Calculated properties

Fe₂Co₃Ni₃ [P4mm, #99], uniaxial [001] strain of +1%, laterally clamped
functional: DFT-PBEsol
density of states within about 0.2 eV of the Fermi level: 0.825 states/eV per atom
spin polarisation near the Fermi level: -55.03 %
largest spin moment on one atom: 2.702 μB

TiClF [P6₃/mmc, #194]
functional: DFT (LDA)
calculated band gap: 0.0 eV

Sn₄TiS₂Se₈ [P3̄m1, #164], external pressure of 6 GPa
functional: PBE+D3(BJ)
density of states within about 0.4 eV of the Fermi level: 0.177 states/eV per atom

HfWB [P3m1, #156]
functional: PET-OMat-S (machine-learned potential)
formation energy: -0.2 eV per atom

Ba2ZrSnO6 [P4/mmm]
functional: DFT (LDA)
electron effective mass: 0.40 electron masses

KTi2CP [P4mm], -1.5% biaxial strain in the (110) plane
functional: DFT-PBEsol
lowest optical phonon at the zone centre (negative if imaginary): 87.37 cm⁻¹

La₃Sc [Imm2, #44], uniaxial [010] strain of +2.4%
functional: DFT (r2SCAN)
calculated band gap: 0.0 eV

CdWMoO6 [P-421m]
functional: rev-vdW-DF2
volume: 12 Å³ per atom

Hf4PdGe8 [Pmm2], at 5 GPa
functional: DFT-PBEsol
lattice constant a: 3.751 Å
lattice constant b: 3.733 Å
lattice constant c: 15.63 Å
density: 10.63 g/cm³
mean distance to the nearest neighbour: 2.583 Å
mean distance from the Hf site to its first shell of neighbours: 2.936 Å

WPb2 [P6222]
functional: DFT-PBEsol
formation energy: 1.0 eV per atom

In₂NAs [R3m, #160], (112̄0) biaxial strain, ε = -3%
functional: optB88-vdW
density of states within about 0.2 eV of the Fermi level: 0.171 states/eV per atom

RuCo [R-3m]
functional: DFT-PBEsol
volume: 12 Å³ per atom

CdCr2Te4 [Fd-3m]
functional: DFT (LDA)
magnetic moment: 0.8 μB per atom

WMoS₂Se₂ [P6̄m2, #187]
functional: GFN1-xTB (tight binding)
volume: 18 Å³ per atom

HfSnO₄ [P4̄2₁m, #113]
functional: DFT (r2SCAN)
hole mass (harmonic mean over directions): 1.701 m_e

Zr3TiN2 [Pm], +1.2% biaxial strain in the (010) plane
functional: DFT-PBEsol
volume: 15 Å³ per atom